Calculated properties

gaseous Ru(dmbd)(CO), name: carbonyl(2,3-dimethylbutadiene)ruthenium by G0W0@ωB97X-D3(BJ)//ωB97X-D3(BJ) (remark: not checked against measurements) -> binding energy of occupied level 1 (counted from the highest, with levels of like energy grouped) 7.5 eV, binding energy of occupied level 2 (counted from the highest, with levels of like energy grouped) 7.6 eV, binding energy of occupied level 3 (counted from the highest, with levels of like energy grouped) 8.0 eV, binding energy of occupied level 4 (counted from the highest, with levels of like energy grouped) 8.7 eV, binding energy of occupied level 5 (counted from the highest, with levels of like energy grouped) 9.7 eV, binding energy of occupied level 6 (counted from the highest, with levels of like energy grouped) 10.8 eV
gaseous BaF2, name: barium difluoride by G0W0@ωB97X-D3(BJ)//ωB97X-D3(BJ) -> binding energy of occupied level 1 (counted from the highest, with levels of like energy grouped) 11.4 eV
gaseous Al(CH2Ph)Cl2, name: (benzyl)dichloroaluminium by G0W0@ωB97X-D3(BJ)//ωB97X-D3(BJ) -> binding energy of occupied level 1 (counted from the highest, with levels of like energy grouped) 8.8 eV
gaseous BH(PH3), name: hydrido(phosphine)boron by G0W0@ωB97X-D3(BJ)//ωB97X-D3(BJ) (remark: not checked against measurements) -> binding energy of occupied level 1 (counted from the highest, with levels of like energy grouped) 7.4 eV, binding energy of occupied level 2 (counted from the highest, with levels of like energy grouped) 8.0 eV, binding energy of occupied level 3 (counted from the highest, with levels of like energy grouped) 12.6 eV, binding energy of occupied level 4 (counted from the highest, with levels of like energy grouped) 13.1 eV, binding energy of occupied level 5 (counted from the highest, with levels of like energy grouped) 14.5 eV, binding energy of occupied level 6 (counted from the highest, with levels of like energy grouped) 15.0 eV
gaseous furan by G0W0@ωB97X-D3(BJ)//ωB97X-D3(BJ) -> binding energy of occupied level 1 (counted from the highest, with levels of like energy grouped) 9.0 eV, binding energy of occupied level 2 (counted from the highest, with levels of like energy grouped) 10.4 eV, binding energy of occupied level 3 (counted from the highest, with levels of like energy grouped) 13.4 eV, binding energy of occupied level 4 (counted from the highest, with levels of like energy grouped) 14.0 eV, binding energy of occupied level 5 (counted from the highest, with levels of like energy grouped) 14.5 eV, binding energy of occupied level 6 (counted from the highest, with levels of like energy grouped) 15.3 eV
gaseous SnHF, name: fluorohydridotin by G0W0@ωB97X-D3(BJ)//ωB97X-D3(BJ) -> binding energy of occupied level 1 (counted from the highest, with levels of like energy grouped) 9.6 eV
gaseous FeCp(OH), name: (cyclopentadienyl)(hydroxo)iron by G0W0@ωB97X-D3(BJ)//ωB97X-D3(BJ) (remark: not checked against measurements) -> binding energy of occupied level 1 (counted from the highest, with levels of like energy grouped) 8.1 eV, binding energy of occupied level 2 (counted from the highest, with levels of like energy grouped) 8.2 eV, binding energy of occupied level 3 (counted from the highest, with levels of like energy grouped) 8.4 eV, binding energy of occupied level 4 (counted from the highest, with levels of like energy grouped) 9.2 eV, binding energy of occupied level 5 (counted from the highest, with levels of like energy grouped) 10.4 eV, binding energy of occupied level 6 (counted from the highest, with levels of like energy grouped) 10.6 eV
gaseous Ga(O)Me, name: methyloxogallium by G0W0@ωB97X-D3(BJ)//ωB97X-D3(BJ) -> binding energy of occupied level 1 (counted from the highest, with levels of like energy grouped) 9.7 eV
gaseous IrClBr3, name: tribromochloroiridium by G0W0@ωB97X-D3(BJ)//ωB97X-D3(BJ) (remark: not checked against measurements; a ground state's spin is unsure) -> binding energy of occupied level 1 (counted from the highest, with levels of like energy grouped) 9.4 eV, binding energy of occupied level 2 (counted from the highest, with levels of like energy grouped) 9.7 eV, binding energy of occupied level 3 (counted from the highest, with levels of like energy grouped) 9.9 eV, binding energy of occupied level 4 (counted from the highest, with levels of like energy grouped) 10.8 eV, binding energy of occupied level 5 (counted from the highest, with levels of like energy grouped) 11.1 eV, binding energy of occupied level 6 (counted from the highest, with levels of like energy grouped) 11.8 eV
gaseous SnMe3, name: trimethyltin by G0W0@ωB97X-D3(BJ)//ωB97X-D3(BJ) (remark: not checked against measurements) -> binding energy of occupied level 1 (counted from the highest, with levels of like energy grouped) 7.5 eV, binding energy of occupied level 2 (counted from the highest, with levels of like energy grouped) 9.9 eV, binding energy of occupied level 3 (counted from the highest, with levels of like energy grouped) 10.2 eV, binding energy of occupied level 4 (counted from the highest, with levels of like energy grouped) 13.8 eV, binding energy of occupied level 5 (counted from the highest, with levels of like energy grouped) 14.1 eV, binding energy of occupied level 6 (counted from the highest, with levels of like energy grouped) 14.4 eV
gaseous SnClI, name: chloroiodotin by G0W0@ωB97X-D3(BJ)//ωB97X-D3(BJ) -> binding energy of occupied level 1 (counted from the highest, with levels of like energy grouped) 9.5 eV
gaseous ZnMe(OPh), name: methyl(phenoxo)zinc by G0W0@ωB97X-D3(BJ)//ωB97X-D3(BJ) -> binding energy of occupied level 1 (counted from the highest, with levels of like energy grouped) 7.9 eV
gaseous PH2(NEt2), name: (diethylamino)phosphine by G0W0@ωB97X-D3(BJ)//ωB97X-D3(BJ) -> binding energy of occupied level 1 (counted from the highest, with levels of like energy grouped) 8.8 eV, binding energy of occupied level 2 (counted from the highest, with levels of like energy grouped) 9.6 eV, binding energy of occupied level 3 (counted from the highest, with levels of like energy grouped) 12.3 eV, binding energy of occupied level 4 (counted from the highest, with levels of like energy grouped) 12.3 eV, binding energy of occupied level 5 (counted from the highest, with levels of like energy grouped) 12.8 eV, binding energy of occupied level 6 (counted from the highest, with levels of like energy grouped) 13.2 eV
gaseous In(O2CH), name: (formato)indium by G0W0@ωB97X-D3(BJ)//ωB97X-D3(BJ) -> binding energy of occupied level 1 (counted from the highest, with levels of like energy grouped) 9.3 eV
gaseous SiEt(NMe2), name: (dimethylamido)(ethyl)silicon by G0W0@ωB97X-D3(BJ)//ωB97X-D3(BJ) -> binding energy of occupied level 1 (counted from the highest, with levels of like energy grouped) 8.1 eV, binding energy of occupied level 2 (counted from the highest, with levels of like energy grouped) 9.3 eV, binding energy of occupied level 3 (counted from the highest, with levels of like energy grouped) 11.2 eV, binding energy of occupied level 4 (counted from the highest, with levels of like energy grouped) 12.5 eV, binding energy of occupied level 5 (counted from the highest, with levels of like energy grouped) 12.7 eV, binding energy of occupied level 6 (counted from the highest, with levels of like energy grouped) 13.4 eV
gaseous GeMe2Et, name: ethyldimethylgermanium by G0W0@ωB97X-D3(BJ)//ωB97X-D3(BJ) (remark: not checked against measurements) -> binding energy of occupied level 1 (counted from the highest, with levels of like energy grouped) 7.4 eV, binding energy of occupied level 2 (counted from the highest, with levels of like energy grouped) 10.0 eV, binding energy of occupied level 3 (counted from the highest, with levels of like energy grouped) 10.3 eV, binding energy of occupied level 4 (counted from the highest, with levels of like energy grouped) 10.7 eV, binding energy of occupied level 5 (counted from the highest, with levels of like energy grouped) 12.6 eV, binding energy of occupied level 6 (counted from the highest, with levels of like energy grouped) 13.0 eV